{"formula": "monoclinic hafnium oxide", "sg": "P21/c", "case": "Au dopant on a Hf site (Au_{Hf}), total spin moment of 0 μB in the +1 charge state and 1 μB in the 0 charge state, with a metastable structure in the 0 charge state", "xc": "DD-r2SCAN", "remark": "one charge is never the lowest (negative U); from an extrapolated curve; such barriers missed their lab check, and real ones can be far lower", "classical capture barrier from the configuration-coordinate curves (electron capture at charge +1) [eV]": 2.38}